Calculated properties

* Ni2Al3 in P-3m1, B trapped at a vacancy of Al, the lowest of the inequivalent Al sites, B next to 6 Ni and 6 Al: RPBE on rescaled r²SCAN geometries (remark: not checked against measurements; the lowest interstitial has a host atom off its site, which may take a high barrier to reach; in the undisturbed crystal it would dissolve less, bind to vacancies more strongly and perhaps move faster) vacancy trapping energy of interstitial boron neglecting zero-point energy (positive when trapping is favorable) 2.46 eV, B–vacancy binding energy (relative to interstitial B, positive for attraction, with r2SCAN ZPE correction) 2.47 eV
* WC in P-6m2, #187, B bound to the C vacancy, B coordination: 6 W + 2 C: r²SCAN (remark: not checked against measurements) vacancy trapping energy of interstitial boron neglecting zero-point energy (positive when trapping is favorable) 2.58 eV, binding energy Eb between the vacancy and the B interstitial (zero-point vibrations included, positive if binding is favourable) 2.58 eV
* AlSc in Pm-3m, #221, B bound to the Al vacancy, B coordination: 8 Sc + 6 Al: PBEsol on rescaled r²SCAN geometries (remark: not checked against measurements) vacancy trapping energy of interstitial boron neglecting zero-point energy (positive when trapping is favorable) 0.97 eV, B–vacancy binding energy (relative to interstitial B, positive for attraction, with r2SCAN ZPE correction) 1.04 eV
* Ti2CN in I41/amd, B trapped at a vacancy of N, B next to 6 Ti, one C atom moved from its own site to a site of N: RPBE on rescaled r²SCAN geometries (remark: not checked against measurements) vacancy trapping energy of interstitial boron neglecting zero-point energy (positive when trapping is favorable) 3.02 eV, B–vacancy binding energy (relative to interstitial B, positive for attraction, with r2SCAN ZPE correction) 3.04 eV